According to r2SCAN+rVV10, ScOF (P4/mmm) has a modulus of rigidity of 83 GPa and an elastic modulus of 214 GPa. According to r²SCAN, Cu23O12 (P-1, no. 2) has a modulus of rigidity of 6 GPa and an elastic modulus of 19 GPa. At the r²SCAN level, FeNiGa (P-3m1, no. 164) shows a modulus of rigidity of 64 GPa and an elastic modulus of 170 GPa. At the r2SCAN+rVV10 level, V3Ru8Al3Sn2 (Pm-3m) shows a modulus of rigidity of 134 GPa and an elastic modulus of 341 GPa. At the r²SCAN level, Ru3RhSi4 (Im-3m, no. 229) shows a modulus of rigidity of 106 GPa and an elastic modulus of 280 GPa. According to r²SCAN, ThPaN2 (P4/mmm, no. 123) has a modulus of rigidity of 100 GPa and an elastic modulus of 258 GPa. According to r²SCAN, Ta3Re2C (P4_132, no. 213) has a modulus of rigidity of 97 GPa and an elastic modulus of 263 GPa. According to r2SCAN+rVV10, Nb3VO6(SO4)4 (P1) has a modulus of rigidity of 32 GPa and an elastic modulus of 76 GPa. According to r²SCAN, Li2NiGe (F-43m) has a modulus of rigidity of 52 GPa and an elastic modulus of 128 GPa. According to r2SCAN+rVV10, In2Ga4SeS5 (Cc, no. 9) has a modulus of rigidity of 20 GPa and an elastic modulus of 49 GPa. At the r²SCAN level, La2Cu3O2 (P-3m1) shows a modulus of rigidity of 22 GPa and an elastic modulus of 60 GPa. According to r²SCAN, YScZr4V6N6 (Pmm2, no. 25) has a modulus of rigidity of 123 GPa and an elastic modulus of 306 GPa. According to r²SCAN, B5C2N5 (Pmma) has a modulus of rigidity of 94 GPa and an elastic modulus of 227 GPa. At the r²SCAN level, Ta7Ru16Al9 (P4/mmm, no. 123) shows a modulus of rigidity of 137 GPa and an elastic modulus of 349 GPa. At the r²SCAN level, CaPt (P4/mmm, no. 123) shows a modulus of rigidity of 20 GPa and an elastic modulus of 55 GPa. According to r2SCAN+U+rVV10, Ni2VRe2SbO14 (P3, no. 143) has a modulus of rigidity of 37 GPa and an elastic modulus of 93 GPa.